DFT results

amorphous ZrSiO4, N on O's site; DFT-HSE06 (remark: this method failed its lab check; a learned potential made the glass); σ of ε(+1/0) − E_VBM over sites 0.53 eV; σ of ε(0/-1) − E_VBM over sites 0.57 eV; σ of ε(+1/-1) − E_VBM over sites 0.49 eV
amorphous La₂O₃, Sr substitutional on La; DFT-HSE06 (remark: this method failed its lab check; a learned potential made the glass); σ of ε(0/-1) − E_VBM over sites 0.18 eV